First-principles data

Calculations on an O atom (bonded to 1 In, 1 Ga and 1 Zn; 3.31 Å from the defect) at an O vacancy (charge 0; the missing O was bonded to 1 In, 2 Ga and 1 Zn; nearest metals Zn at 1.5 Å, Ga at 1.7 Å, Ga at 2.3 Å, In at 2.4 Å and Ga at 3.7 Å) in low-density amorphous InGaZnO4 (5.53 g/cm³) with r2SCAN (remark: such values missed their lab check; a learned potential made the glass) yield an oxygen-17 quadrupolar coupling C_Q of 5.01 MHz and an asymmetry parameter η of the electric field gradient tensor of 0.22.
With r2SCAN, we obtain for C_O–N_O in α-quartz silicon(IV) oxide (No. 154) (charge 0, C1 symmetry, local vibrational mode: the highest of 2, in a phonon gap) (remark: its lab check passed, but had no case like this) a harmonic wavenumber of 975 cm⁻¹, a harmonic wavenumber after ¹⁴N → ¹⁵N isotopic substitution at the defect N atom of 972 cm⁻¹, a harmonic wavenumber ν̃ with the defect's carbon-12 atom replaced by carbon-13 of 973 cm⁻¹ and a vibrational frequency in the harmonic approximation with one nearby O labelled as ¹⁸O rather than ¹⁶O of 962 cm⁻¹.
With r2SCAN ΔSCF on r2SCAN+rVV10 geometries, we obtain for a C atom (bonded to 3 C and Hf; one of 2 alike) of intact adsorbed Hf(MeCp)2Me(OMe) on monoclinic HfO2(-111) hydroxylated to 2.3 bridged and 2.3 terminal OH groups/nm² (adsorption density 0.76 nm⁻²) (remark: its lab check passed, but had no case like this) an EB(C 1s) (adsorbate-free surface E_vac = 0, calibrated to one experimental line) of 289.70 eV.
With harmonic transition-state theory on RPBE//rev-vdW-DF2, we obtain for Al(CH3)F* → Al(CH3)* + F* on Mo(321) a lg(k_fwd/s⁻¹) at 200 °C of 11.8, a lg(k_fwd/s⁻¹) at 300 °C of 11.9, a lg(k_fwd/s⁻¹) at 400 °C of 12.1 and a 300 °C reverse rate constant per site at unit coverages, log10(k/s⁻¹) of 10.3.